Computed values

4H-SiC [P6$_{3}$mc], Be$_{\mathrm{Si}}$–Mg$_{\mathrm{Si}}$ center, 4H polytype, charge -1, spin 1/2, on the hexagonal site of Si and the hexagonal site of Si, about C1 symmetry, nucleus: C with 3 Si at 1.86 to 1.91 Å, 5.5 Å from the atom with the most spin; r2SCAN on HSE06 geometries (remark: may be spin-contaminated); net spin on the atom (in its Voronoi cell) -0.163 electrons
low quartz (SiO$_{2}$), Zr$_{\mathrm{Si}}$–Zr$_{\mathrm{Si}}$ center, charge -1, spin 1/2, about C1 symmetry, nucleus: Zr with 4 O at 1.97 to 1.99 Å, part of the defect and with the most spin; PBEsol on HSE06 geometries (remark: a lower, rearranged state exists); net spin on the atom (in its Voronoi cell) 0.393 electrons
hexagonal La$_{2}$O$_{3}$, Hf$_{\mathrm{La}}$–O$_{\mathrm{i}}$ center, charge +2, spin 1/2, about C1 symmetry, nucleus: La with 7 O at 2.32 to 2.73 Å, 2.65 Å from the atom with the most spin; hybrid DFT (HSE06); net spin on the atom (in its Voronoi cell) 0.009 electrons; net s spin on the atom (in its PAW sphere) 0.001 electrons; net p spin on the atom (in its PAW sphere) 0.007 electrons; net d spin on the atom (in its PAW sphere) -0.001 electrons; net f spin on the atom (in its PAW sphere) 0.002 electrons
alpha-Al$_{2}$O$_{3}$, Y$_{\mathrm{Al}}$–O$_{\mathrm{i}}$ center, charge +2, spin 1, about C1 symmetry, nucleus: Y with 8 O at 2.07 to 2.96 Å, part of the defect, 4.21 Å from the atom with the most spin; PBEsol on HSE06 geometries; net spin on the atom (in its Voronoi cell) 0.008 electrons
zinc-blende BN, Mg$_{\mathrm{B}}$–V$_{\mathrm{N}}$ center, charge +1, spin 1/2, about C3v symmetry, nucleus: B with 4 N at 1.55 to 1.57 Å, 2.56 Å from the atom with the most spin, mean of 3 alike; hybrid DFT (HSE06); net spin on the atom (in its Voronoi cell) 0.003 electrons; net p spin on the atom (in its PAW sphere) 0.001 electrons
monoclinic HfO$_{2}$, F$_{\mathrm{O}}$–Nb$_{\mathrm{Hf}}$ center, charge -1, spin 1/2, on the O site with 3 Hf at a mean 2.08 Å, about C1 symmetry, nucleus: Hf with 7 O at 2.05 to 2.26 Å, 5.69 Å from the atom with the most spin; hybrid DFT (HSE06) (remark: this charge is never the stable one); net spin on the atom (in its Voronoi cell) -0.005 electrons; net d spin on the atom (in its PAW sphere) -0.005 electrons
beta-Si$_{3}$N$_{4}$, Nb$_{\mathrm{Si}}$ defect, charge -1, spin 1, about Cs symmetry, nucleus: Nb with 5 N at 1.96 to 2.60 Å, part of the defect and with the most spin; r2SCAN on HSE06 geometries; net spin on the atom (in its Voronoi cell) 1.346 electrons
monoclinic ZrO$_{2}$, N$_{\mathrm{O}}$–Y$_{\mathrm{Zr}}$ center, charge +1, spin 1/2, on the O site with 3 Zr at a mean 2.09 Å, about C1 symmetry, nucleus: Y with 6 O at 2.17 to 2.32 Å and 1 N at 3.02 Å, part of the defect, 3.02 Å from the atom with the most spin; DD-PBE0 on HSE06 geometries; net spin on the atom (in its Voronoi cell) 0.000 electrons
hafnon (HfSiO$_{4}$), Al$_{\mathrm{Si}}$–Si$_{\mathrm{Hf}}$ center, charge 0, spin 1/2, about C1 symmetry, nucleus: Hf with 8 O at 2.10 to 2.43 Å, 3.54 Å from the atom with the most spin; r2SCAN on HSE06 geometries (remark: a lower, rearranged state exists); net spin on the atom (in its Voronoi cell) -0.003 electrons
diamond cubic Si, In$_{\mathrm{Si}}$–Te$_{\mathrm{Si}}$ center, charge 0, spin 1/2, about C3v symmetry, nucleus: Te with 3 Si at 2.60 to 2.61 Å and 1 In at 2.85 Å, part of the defect, 2.6 Å from the atom with the most spin; hybrid DFT (HSE06) (remark: the cell is far too small for this state); net spin on the atom (in its Voronoi cell) 0.025 electrons; net s spin on the atom (in its PAW sphere) 0.030 electrons; net p spin on the atom (in its PAW sphere) -0.010 electrons; net d spin on the atom (in its PAW sphere) 0.003 electrons
wurtzite AlN, Zr$_{\mathrm{Al}}$–V$_{\mathrm{Al}}$ center, charge -1, spin 1/2, about C1 symmetry, nucleus: Al with 4 N at 1.87 to 1.90 Å, 1.87 Å from the atom with the most spin; hybrid DFT (HSE06); net spin on the atom (in its Voronoi cell) 0.000 electrons; net s spin on the atom (in its PAW sphere) -0.003 electrons; net p spin on the atom (in its PAW sphere) -0.005 electrons; net d spin on the atom (in its PAW sphere) 0.004 electrons
β-Ga$_{2}$O$_{3}$, Sr$_{\mathrm{Ga}}$ defect, charge 0, spin 1/2, on the Ga site with 6 O at a mean 2.00 Å, about C1 symmetry, nucleus: Ga with 6 O at 1.93 to 2.09 Å, 2.09 Å from the atom with the most spin; PBEsol on HSE06 geometries (remark: a lower, rearranged state exists); net spin on the atom (in its Voronoi cell) -0.002 electrons
cubic InP [F$\bar{4}$3m], P$_{\mathrm{In}}$–V$_{\mathrm{In}}$ center, charge 0, spin 1/2, about Cs symmetry, nucleus: P with 4 In at 2.56 to 2.57 Å, 4.06 Å from the atom with the most spin; PBEsol on HSE06 geometries (remark: a lower, rearranged state exists); net spin on the atom (in its Voronoi cell) 0.044 electrons
ordered Hf$_{0.5}$Zr$_{0.5}$O$_{2}$ [Pc], F$_{\mathrm{O}}$–F$_{\mathrm{O}}$ center, polar orthorhombic phase, Hf and Zr in alternate (001) planes, charge +1, spin 1/2, on the O site with 1 Hf and 2 Zr at a mean 2.11 Å and the O site with 2 Hf and 1 Zr at a mean 2.11 Å, about C1 symmetry, nucleus: Hf with 7 O at 2.06 to 2.32 Å, 3.27 Å from the atom with the most spin; hybrid DFT (HSE06) (remark: this charge is never the stable one); net spin on the atom (in its Voronoi cell) 0.059 electrons; net p spin on the atom (in its PAW sphere) 0.001 electrons; net d spin on the atom (in its PAW sphere) 0.050 electrons
Si2N2O [Cmc21], Co on Si's site, charge +1, spin 3, about C1 symmetry, nucleus: Si with 1 O at 1.61 Å and 3 N at 1.71 to 1.75 Å, 3.09 Å from the atom with the most spin; r2SCAN on HSE06 geometries; net spin on the atom (in its Voronoi cell) 0.009 electrons
diamond (C), Be$_{\mathrm{C}}$–Ge$_{\mathrm{C}}$ center, charge -1, spin 1/2, about C3v symmetry, nucleus: C with 3 C at 1.51 to 1.52 Å and 1 Ge at 1.80 Å, 1.8 Å from the atom with the most spin, mean of 3 alike; r2SCAN on HSE06 geometries; net spin on the atom (in its Voronoi cell) 0.024 electrons
rutile SnO$_{2}$, Al$_{\mathrm{Sn}}$–Ta$_{\mathrm{Sn}}$ center, charge +1, spin 1/2, about Cs symmetry, nucleus: Sn with 6 O at 2.03 to 2.25 Å, 2.25 Å from the atom with the most spin; DD-PBE0 on HSE06 geometries; net spin on the atom (in its Voronoi cell) -0.006 electrons
zinc-blende GaAs [F$\bar{4}$3m], Zn$_{\mathrm{Ga}}$–V$_{\mathrm{As}}$ center, charge +1, spin 1/2, about Cs symmetry, nucleus: Ga with 4 As at 2.45 to 2.47 Å, 4.03 Å from the atom with the most spin, mean of 2 alike; DD-PBE0 on HSE06 geometries (remark: this charge is never the stable one); net spin on the atom (in its Voronoi cell) 0.016 electrons
zinc-blende GaP [F-43m], O on P's site next to Zn on Ga's site, charge -1, spin 1/2, about Cs symmetry, nucleus: P with 4 Ga at 2.35 to 2.39 Å, 2.39 Å from the atom with the most spin; PBEsol on HSE06 geometries (remark: this charge is never the stable one); net spin on the atom (in its Voronoi cell) 0.052 electrons